Bi2ScLuO6 (space group #156) was studied in HSEsol, where its computed smallest direct gap equals 2.626 eV.